First-principles data

r²SCAN run on monoclinic Au1 Ca1 Sr1 Zn3 [Cm, #8] finished: computed energy gap = 0.00 eV
HSE06 run on orthorhombic Bi1 Li3 O4 [Fmmm, #69] finished: computed energy gap = 2.50 eV
HSE06 run on monoclinic Bi2 F8 Ni1 [C2/m, #12], atomically thin sheet, 2-layer stack (remark: not the ground state) finished: computed energy gap = 5.37 eV
HSE06 run on Sr5AgZn4 [P4/mmm], (101) surface, 7.5 Å film finished: computed energy gap = 0.00 eV
HSEsol run on Al2 Ga3 N1 P4, (010)-oriented slab, thickness ≈ 8 Å, indices referred to the ordered cell finished: computed energy gap = 2.19 eV
r²SCAN run on monoclinic Ba5 Bi1 O2 Sb1 [Cm, #8] finished: computed energy gap = 1.29 eV
PBEsol run on MgZn3S2Te2 [Pm] finished: computed energy gap = 0.64 eV
PBEsol run on orthorhombic NiMoO4 (nickel(II) molybdate) [Cmcm, #63] finished: computed energy gap = 0.62 eV [experiment: NiMoO4 (C2/m): band gap 2.2 eV]
LDA run on tetragonal Ca4 Mg1 [I4/m, #87], (001) surface, 10.0 Å thick film finished: computed energy gap = 0.00 eV
rev-vdW-DF2 run on monoclinic Bi1 Ge1 Sb1 Te4 [C2/m, #12], atomically thin sheet, 2-layer stack finished: computed energy gap = 0.48 eV [experiment: bulk Bi1 Ge1 Sb1 Te4 (trigonal, R-3m): band gap 0.2 eV]
HSE06+D3 run on rhombohedral Ga1 Ge1 Se1 [R-3m, #166], atomically thin sheet, thickness 1 layer finished: computed energy gap = 1.36 eV
MS0 run on monoclinic Fr1 O4 Rb1 [C2/m, #12], (010) surface, 4.3 Å thick film finished: computed energy gap = 0.00 eV
HSE06 run on tetragonal Cr3 V1 W2 [P4/mmm, #123], (110) surface, 6.3 Å thick film finished: computed energy gap = 0.00 eV
HSE06 run on V8MoW3Ni4 [I4/mmm] finished: computed energy gap = 0.00 eV
evGW0@r2SCAN run on monoclinic Be2 S3 Te1 Zn2 [Cm, #8] finished: computed energy gap = 3.47 eV
HSE06 run on monoclinic Pb3 S2 Se1 [P21/m, #11], (010) surface, 4.2 Å thick film finished: computed energy gap = 2.33 eV
PBEsol run on monoclinic Cd2 Hg1 Mg2 Se1 Te4 [Cm, #8] finished: computed energy gap = 0.75 eV
HSE06 run on trigonal Cs1 I1 O6 Ti1 [P312, #149] finished: computed energy gap = 3.79 eV
HSE06 run on tetragonal Ag2 Ba1 Ge2 [I4/mmm, #139], (100) surface, 9.1 Å thick film finished: computed energy gap = 0.00 eV
TM run on orthorhombic Hf2 Mo1 N6 Nb3 [Amm2, #38] finished: computed energy gap = 0.00 eV
HSE06 run on HfTiN [C2/m], (001) surface, 14.5 Å film finished: computed energy gap = 0.00 eV
r2SCAN+SOC run on trigonal In3 Rh2 [P-3m1, #164], (0001) surface, 16.4 Å thick film finished: computed energy gap = 0.00 eV
HSE06 run on tetragonal Ir1 Pt1 Si2 Y1 [P4/nmm, #129] finished: computed energy gap = 0.00 eV
rev-vdW-DF2 run on Li4BaAs2 [R-3m], (10-11) surface, 11.4 Å film finished: computed energy gap = 1.02 eV